{"formula": "WHgI6", "sg": "P4_2/mcm", "xc": "r2SCAN+rVV10", "density [g/cm³]": 5.33, "energy above competing phases [meV/atom]": 120, "cohesive energy [eV/atom]": 2.32}
{"formula": "Ag2Cu2O5Se", "sg": "P-1", "xc": "r2SCAN+rVV10", "density [g/cm³]": 6.55, "energy above competing phases [meV/atom]": 60, "cohesive energy [eV/atom]": 3.77}
{"formula": "Ni2CoP", "sg": "I-4", "xc": "PBEsol", "density [g/cm³]": 8.29, "states at Fermi level [per eV per atom]": 0.85}
{"formula": "CrP", "sg": "Pnma", "xc": "r2SCAN+rVV10", "density [g/cm³]": 5.02, "cohesive energy [eV/atom]": 4.23, "states at Fermi level [per eV per atom]": 0.188, "lab value": "density 5.49 g/cm³ (theoretical density)"}
{"formula": "TiGaSc2O6", "sg": "P6_3/mmc", "xc": "r2SCAN+U", "density [g/cm³]": 3.65, "energy above competing phases [meV/atom]": 266}
{"formula": "Hf2SiO6", "sg": "P-1", "xc": "r2SCAN", "density [g/cm³]": 8.01, "energy above competing phases [meV/atom]": 43, "cohesive energy [eV/atom]": 7.35}
{"formula": "Mo2Mg3O6", "sg": "C2/m", "xc": "r2SCAN+U", "density [g/cm³]": 5.10, "energy above competing phases [meV/atom]": 39}
{"formula": "Ti2NaGe2NOF18", "sg": "P1", "xc": "r2SCAN", "density [g/cm³]": 3.19, "energy above competing phases [meV/atom]": -5, "cohesive energy [eV/atom]": 4.46}
{"formula": "ZrCu4O4", "sg": "P-1", "xc": "r2SCAN", "density [g/cm³]": 6.84, "energy above competing phases [meV/atom]": 68, "cohesive energy [eV/atom]": 5.15, "states at Fermi level [per eV per atom]": 0.12}
{"formula": "Na4Li7Cu3SnTe9", "sg": "C2221", "xc": "HSEsol", "density [g/cm³]": 4.49}
{"formula": "RuBiO5", "sg": "P-1", "xc": "r2SCAN+rVV10", "density [g/cm³]": 6.96, "energy above competing phases [meV/atom]": 71, "cohesive energy [eV/atom]": 4.36}
{"formula": "Mn2Li2GeO5", "sg": "Cm", "xc": "r2SCAN", "density [g/cm³]": 3.96, "energy above competing phases [meV/atom]": 39, "cohesive energy [eV/atom]": 4.79}
{"formula": "ordered Mg0.5Hg0.5SiP2", "sg": "I-4", "xc": "r2SCAN", "density [g/cm³]": 4.01, "energy above competing phases [meV/atom]": -5, "cohesive energy [eV/atom]": 3.46}
{"formula": "Fe2MnN3", "sg": "Imm2", "xc": "r2SCAN", "density [g/cm³]": 5.33, "energy above competing phases [meV/atom]": 49, "cohesive energy [eV/atom]": 4.73, "states at Fermi level [per eV per atom]": 0.43}
{"formula": "Tb13Cr3Ge2Te12", "sg": "P4mm", "xc": "r2SCAN", "density [g/cm³]": 7.94, "energy above competing phases [meV/atom]": 140, "states at Fermi level [per eV per atom]": 0.46}
{"formula": "AlMnThGe", "sg": "Cmcm", "xc": "r2SCAN", "density [g/cm³]": 7.80, "energy above competing phases [meV/atom]": 87, "cohesive energy [eV/atom]": 4.69, "states at Fermi level [per eV per atom]": 0.53}
{"formula": "MnYSr2O5", "sg": "P2_1/m", "xc": "r2SCAN+U", "density [g/cm³]": 5.16, "energy above competing phases [meV/atom]": 63}
{"formula": "zincblende MnSe", "sg": "F-43m", "xc": "r2SCAN+rVV10", "density [g/cm³]": 4.54, "cohesive energy [eV/atom]": 3.99, "lab value": "MnSe (Fm-3m): density 5.55 g/cm³ (288 K); MnSe (α, Fm-3m): cohesive energy 697.9 kJ/mol (0 K, mass spectrometry)"}
{"formula": "Li5Ni2Sc2RuO10", "sg": "C2", "xc": "r2SCAN+U", "density [g/cm³]": 4.52}
{"formula": "ordered In0.5Al1.5O3", "sg": "C2/c", "xc": "r2SCAN+rVV10", "density [g/cm³]": 4.66, "energy above competing phases [meV/atom]": 45, "cohesive energy [eV/atom]": 6.06}
{"formula": "Al9Fe6Ge", "sg": "P4mm", "xc": "r2SCAN", "density [g/cm³]": 5.38, "energy above competing phases [meV/atom]": 56, "cohesive energy [eV/atom]": 4.19, "states at Fermi level [per eV per atom]": 0.27}
{"formula": "Sr2AuGaS4", "sg": "C2/m", "case": "no spin", "xc": "r2SCAN", "density [g/cm³]": 4.67, "cohesive energy [eV/atom]": 4.22}
{"formula": "Pt3AgO", "sg": "C2/m", "xc": "r2SCAN", "density [g/cm³]": 15.91, "energy above competing phases [meV/atom]": 49, "cohesive energy [eV/atom]": 4.73, "states at Fermi level [per eV per atom]": 0.78}
{"formula": "CaPd5C3", "sg": "P1", "xc": "r2SCAN", "density [g/cm³]": 7.98, "energy above competing phases [meV/atom]": 67, "states at Fermi level [per eV per atom]": 0.63}